| compound | symmetry | case | theory | ionization energy [eV] |
|---|---|---|---|---|
| ordered Mg0.5Zn0.5Te(11-20) surface | #160 | 4.4 Å thick film | HSE06@PBE | 6.15 |
| ordered AlP0.75As0.25(010) surface | #8 | 3.9 Å thick film | rev-vdW-DF2 | 6.06 |